Calculated properties

compound; case; method; remark; Zn 2p core-level binding energy shift relative to the Zn average in the defect-free film [eV]
InGaZnO4 (amorphous, quench rate = 3 K/ps); "Zn atom (neighbours O at 1.88, 1.89, 2.01 and 2.36 Å; nearest metal In at 3.13 Å), undefected host, quenched structure no. 3"; HSE06 ΔSCF on r2SCAN geometries; "not checked against measurements; a learned potential made the glass"; 0.16